Computed values

Q: What does GGA-PBEsol give for SrPdF<sub>4</sub> [I4/mcm, tetragonal]?
A: The formation energy is -2.6 eV/atom.

Q: What does HSE give for Ga<sub>2</sub>SnO<sub>4</sub> [Ama2, orthorhombic]?
A: The calculated least direct gap is 4.22 eV and the calculated band gap with spin-orbit coupling is 4.15 eV.